Simulation summary

Compound  Symmetry  System  Functional  Remark  Result  measured
SrZn3Ga9  P-1  -  PBEsol  -  a-axis lattice constant 5.082 angstrom; lattice parameter b 6.709 angstrom; c 7.903 angstrom  -
Sr2ZnGa2  C2/m  (010) surface, 7.1 Å film  r2SCAN  -  N(E) within ~0.2 eV of EF 0.624 states/eV per atom  -
BaAg2BSe4  I-42m  -  v2-sregTM  -  N(E) within ~0.4 eV of EF 0.347 states/eV per atom  -
Sc3Hf2N4  C2/m  (001) surface, 13.4 Å film  PBEsol  -  E_vac − EF 3.7 eV  -
Ba4AgZn  P4/mmm  Al-on-Zn substitution, sublattice concentration 1/4  HSE06  doubtful: the average over energy may be far from the value at the Fermi level itself, and can even change the other way  N(E) within ~0.4 eV of EF 0.900 states/eV per atom  -
ZnOsF6  P3  -  PBEsol  -  V/N 13 Å3/atom  -
Fr2RbNbTe4  I-42m  (100) surface, 18.4 Å film  r2SCAN  doubtful: the cells may differ in a second way, such as a distortion that only some of them made, so their differences needn't come from the stated change  valence band maximum below the vacuum level 5.0 eV  -
Sc2RuNi  Fm-3m  -  HISS  -  calculated energy band gap 0.0 eV  -
BaSeS  Cc  -  LDA  -  V/N 29 Å3/atom  -
RbMnP  P4/nmm  neutral Mn-site vacancy, periodic cell with 24 atoms  HSE06  -  N(E) within ~0.4 eV of EF 0.336 states/eV per atom; near-EF spin polarization 26.30 %  -
rock-salt ZrN(001) slab  -  film 11.4 angstroms in thickness  r2SCAN  -  specific surface energy 1.6 J m⁻²  -
Ru4Ir  R-3m  Cu-on-Ir substitution, sublattice concentration 1/7  PBEsol  -  substitutional energy 0.8 eV  -
Au3Ag2In4  P3m1  -  HSEsol  -  calculated energy band gap 0.0 eV  -
Al4AsSb3  P3m1  (11-20) surface, 6.4 Å film  PBEsol  -  conduction band minimum below the vacuum level 4.6 eV  -
Ba3Be3As2PH3  R3  -  revTPSS  -  E_f -0.8 eV atom⁻¹  -
C15 TaV2  -  -  BLYP  doubtful: it includes the strain energy of another functional's geometry  E_f -0.1 eV atom⁻¹  -
Ti2TaRu6Al3(10-10) slab  P-3m1  film 3.7 angstroms in thickness  vdW-DF2  doubtful: it includes the strain energy of another functional's geometry  specific surface energy 2.1 J m⁻²  -
BaCaAsF(101) slab  P4/nmm  film 8.4 angstroms in thickness  r2SCAN  doubtful: the cells may differ in a second way, such as a distortion that only some of them made, so their differences needn't come from the stated change  calculated energy band gap 1.7 eV  -
MgCdSSe(11-20) slab  P3m1  film 10.4 angstroms in thickness  r2SCAN  -  specific surface energy 0.5 J m⁻²  -
Ga3Al3P4As2  P-4m2  In-on-Ga substitution (next to 4 As), sublattice concentration 1/12  r2SCAN  -  substitutional energy 0.4 eV  -
RuP3(001) slab  P-1  film 18.1 angstroms in thickness  r2SCAN  -  E_vac − EF 5.2 eV  -
alpha-P3N5  C2/c  Ge-on-P substitution (site 1 of 2), sublattice concentration 1/12  HSE06  -  calculated largest energy gap near the Fermi level 4.229 eV; calculated HOMO-LUMO energy gap ΔEHL 0.515 eV; total spin moment ms of the cell 1 Bohr magnetons; maximum local spin moment 0.259 Bohr magnetons  P3N5 (amorphous): optical gap 5.1 eV (film, approximate value)
WIrCo2  Cmcm  -  MACE-MPA-0 (machine-learned potential)  -  E_f -0.2 eV atom⁻¹  -
SrBeAsH  P4/nmm  neutral As-on-Be antisite, 32-atom cell  HSE06  doubtful  total spin moment ms of the cell 0.000 Bohr magnetons; maximum local spin moment 0.000 Bohr magnetons  -